First-principles data

## cubic MgScZnIn intermetallic [F-43m], (110) surface plane, t_film = 7.2 Å
HISS results
work function Φ: 4.1 eV